DFT results

Calculations on ordered MgTe0.5Se0.5 [No. 123] (m/n superlattice, m = 1, n = 1) with GGA-PBEsol yield a heat of formation of -1.04 eV/atom.

Calculations on ordered Zn0.5Cd0.5O [No. 115] with GGA-PBEsol yield a mean atomic volume of 13.9 Å³/atom.

With rev-vdW-DF2, we obtain for ordered W0.5Mo0.5SeTe [No. 156] a mean atomic volume of 22.8 Å³/atom.

Calculations on Al1 Bi2 O6 Sc1 [No. 160] (m/n superlattice, m = 1, n = 1) with r2SCAN meta-GGA yield a direction-averaged hole mass mh (harmonic mean) of 1.536 m_0.

Calculations on ordered Sn0.5Ge0.5Se0.5Te0.25S0.25 [No. 6] (m/n superlattice, m = 1, n = 1) with r2SCAN+rVV10 yield an electron effective mass of 0.25 m_0.

Calculations on a 2D sheet of Sb2 Se1 Te2 (parallel bilayer, Te-on-Se stacking) with PBEsol+D3(BJ) (remark: doubtful) yield a CBM depth below vacuum of 4.81 eV.

Calculations on Mo2TeSSe2 [R3m] (2 + 2 superlattice) with PBE+D3(BJ) yield a density of 7.024 g/cm^3, a mean distance to the closest neighbouring atom of 2.522 Å, an a-axis lattice constant of 3.304 Å, a cell length c of 76.44 Å, an avg. distance from S to its 3 NNs of 2.424 Å and an avg. distance from Te to its 3 NNs of 2.697 Å.

Calculations on Cd1 Pb3 Se4 [No. 12] with DFT-LDA yield a heat of formation of -0.49 eV/atom.

Calculations on a 2D sheet of Hg1 Pb1 Te2 (2L, θ = 0°, Te-over-hollow registry) with r2SCAN+rVV10 (remark: doubtful) yield a CBM depth below vacuum of 4.76 eV.

With PBE+D3(BJ), we obtain for a 2D sheet of Mo1 S1 Te1 (parallel bilayer, Te-on-S stacking) (remark: doubtful) an ionization potential (IP) of 5.92 eV.

Calculations on a 2D sheet of gallium(II) sulfide (GaS) with DFT-LDA (remark: doubtful: it includes the strain energy of another functional's geometry) yield a heat of formation of -0.69 eV/atom.

With MACE-MPA-0 (machine-learned potential), we obtain for RuCoNi [P3m1] a K0 of 228 GPa.